{"compound": "Nb3Si2", "space_group": "P4/mbm, no. 127", "method": "r²SCAN", "mass that the first step takes up as H2 [%]": 0.40}